DFT results

At the ωB97X-D3(BJ) level, gaseous NbF3Cl2 (name: dichlorotrifluoroniobium) shows a vibrational zero-point energy of 0.263 eV, a lowest harmonic vibrational wavenumber of 75 1/cm and an ω_max (harmonic) of 735 1/cm. According to HSE06 on r2SCAN geometries, an O atom (bonded to 2 In and 2 Ga; 2.55 Å from the defect) at an O vacancy holding one H (charge -1; as H on metal; the missing O was bonded to 1 In and 3 Ga; nearest metals Ga at 1.5 Å, Ga at 2.1 Å, Ga at 2.1 Å, In at 2.3 Å and In at 3.5 Å) in In-Ga-O in the amorphous phase (In:Ga at. ratio 1:5) (remark: such values missed their lab check; a learned potential made the glass; metals trap two of the electrons, and in HSE06 such forms are almost never as stable as charge +1) has a ¹⁷O C_Q of -2.61 MHz.